Formula & System & Functional & Remark & Electron work function (EWF) with adsorbate [eV] \\
\hline
bare Mo(110) & reacted SiH2 (split into SiH (on Mo) and H (on Mo)), coverage 0.89 per nm² & r2SCAN on r2SCAN+rVV10 geometries & other products may be lower & 4.66 \\
pristine Cu(111) & intact adsorbed MeNH2, coverage 1.14 × 10¹⁴ cm⁻² & r2SCAN on r2SCAN+rVV10 geometries & - & 3.78 \\
Ru(0001)-p(2×2)-O (θ = 1/4, hcp sites) & intact adsorbed benzotriazole, coverage 0.99 × 10¹⁴ cm⁻² & r2SCAN on r2SCAN+rVV10 geometries & - & 3.74 \\
bare TiN(100) & reacted EtCOOH (split into C3H5O2 (on Ti) and H (on Ti)), coverage 0.86 per nm² & r2SCAN on r2SCAN+rVV10 geometries & other products may be lower & 3.21 \\
pristine Ir(111) & intact adsorbed SF4, coverage 0.98 × 10¹⁴ cm⁻² & r2SCAN on r2SCAN+rVV10 geometries & at best metastable, as a reacted form is lower & 5.54 \\
pristine Co(0001) & reacted Pt(MeCp)Me3 (split into C7H10Pt (on Co) and 2 × CH3 (on Co)), coverage 1.19 × 10¹⁴ cm⁻² & r2SCAN on r2SCAN+rVV10 geometries & other products may be lower & 3.75 \\
clean RuAl(110) surface & intact adsorbed SO2, coverage 1.00 × 10¹⁴ cm⁻² & r2SCAN on r2SCAN+rVV10 geometries & - & 5.54 \\
bare W(110) & intact adsorbed EtCOOH, coverage 0.88 per nm² & r2SCAN on r2SCAN+rVV10 geometries & - & 4.18 \\